Calculated properties

MoTeO6 in Pc, No. 7; r2SCAN; crystal density: 5.50 g/cm3; signed distance to the hull of all other phases (positive above): 26 meV per atom; crystal binding energy relative to isolated atoms: 4.59 eV/atom